DFT results

With r²SCAN, we obtain for Cu2ZrSc (space group #63) a plasma frequency of 2.68 eV, a root-mean-square Fermi velocity of 2.92 ×10⁵ m/s, a bulk resistivity × electron mean free path of 22.2 ×10⁻¹⁶ Ω m², a minimum unscreened plasma frequency of 1.62 eV, a maximum plasma frequency of 3.55 eV and a resistivity scaling figure of merit ρλ for the best axis of 14.4 ×10⁻¹⁶ Ω m².
Calculations on CH5O3P (space group #14) with r²SCAN+rVV10 yield an average Bader volume of C of 13.0 Å^3, an average Bader volume of H of 4.3 Å^3, an average Bader volume of P of 3.5 Å^3 and an average Bader volume of O of 17.9 Å^3.
With r²SCAN, we obtain for CuAcLaO4 (space group #107) a Cu spin moment magnitude (with SOC) of 0.50 μB.
Calculations on CoK2O3 (space group #63) with r²SCAN+U yield an electron effective mass along c of 0.93 m0 and an effective mass of electrons along the crystallographic a axis of 30 m0.
With r²SCAN, we obtain for Cu9Zr2Y (space group #166) an atomic volume of 14.7 Å^3/atom.
With r²SCAN, we obtain for Ga2CaSrSi2 (space group #194) a L* of 69, an a* coordinate in CIELAB color space of -7, a CIELAB yellow-blue coordinate b* of -6 and a C* value in CIELAB color space of 9.
Calculations on Ir3Ti2Hf (space group #123) with r²SCAN yield a ρλ along the worst axis of 21.9 ×10⁻¹⁶ Ω m².
With r²SCAN+rVV10, we obtain for Te3Se (space group #229) (remark: metallic, and in good metals electrons carry most of the heat) a Pugh's ratio B/G of 7.19, a compressional wave velocity of 3.36 km/s, a transverse acoustic velocity of 1.15 km/s, an average speed of sound of 1.31 km/s, a T_Debye of 126 K and an amorphous limit of the lattice thermal conductivity of 0.33 W/(m·K).